Computed values

formula, symmetry, system, method, remark, result, lab value
rhombohedral ordered MgSn0.5Si0.5O3, R3, "ε = +3.6% along [0001], all other strain components zero", DFT-r2SCAN, -, "energy relative to the unstrained cell 10.81 meV/atom; uniaxial stress, positive in tension 9.387 GPa", -
KLaSi4, Pmmm, +2% biaxial strain in the (100) plane, MACE-MPA-0 (machine-learned potential), -, volume 23 Å³ per atom, -
tetragonal TiTaNbC3, I4mm, under biaxial strain of -1.6% in the (001) plane, DFT-r2SCAN, -, lattice constant a 3.087 Å; lattice constant c 13.38 Å; density 9.319 g/cm³; mean distance to the nearest neighbour 2.177 Å; shortest distance from Ti to its first shell of neighbours 2.183 Å; longest distance from Ti to its first shell of neighbours 2.217 Å, -
trigonal InGaNAs, P3m1, -, PBE+SOC, -, density of states within about 0.2 eV of the Fermi level 0.098 states/eV per atom, -
orthorhombic K4Sb2O5, Amm2, "ε = -3.6% along [001], all other strain components zero", DFT-PBE, doubtful, energy relative to the unstrained cell 4.398 meV/atom, -
orthorhombic ordered Cd0.5Hg0.5S0.5Se0.5, Pmm2, -, r2SCAN+rVV10, -, volume 27 Å³ per atom, -
hexagonal ordered Si0.5Ge0.5, P-6m2, -, DFT-r2SCAN, -, calculated band gap 0.6 eV, "Si0.5Ge0.5 (alloy, amorphous): optical gap 1.43 eV (film, hydrogenated a-Si,Ge:H, about 50 at.% Ge, magnetron sputtered, Tauc plot)"
monoclinic Na3BN2, P2_1/c, under biaxial strain of -1.6% in the (100) plane, revTPSS, -, mean electron mass 0.44 electron masses, -
TaNb3N4, P-6m2, "+1.5% uniaxial strain along [0001], other dimensions held", DFT-PBEsol, -, "density of states within about 0.2 eV of the Fermi level 0.081 states/eV per atom; energy relative to the unstrained cell 5.626 meV/atom; uniaxial stress, positive in tension 11.80 GPa", -
Heusler CrFe2Al, -, -, DFT-r2SCAN, -, net moment 0.3 μB per atom, "saturation moment per atom 0.417 μB (L21, 4.2 K)"
Rb4Cl3Br, Pmmm, -, DFT-PBE, -, calculated band gap 4.3 eV, -
monoclinic ordered SnS0.5Te0.5, Pm, under biaxial strain of -1.5% in the (010) plane, DFT-HSE06, -, calculated band gap 0.0 eV, -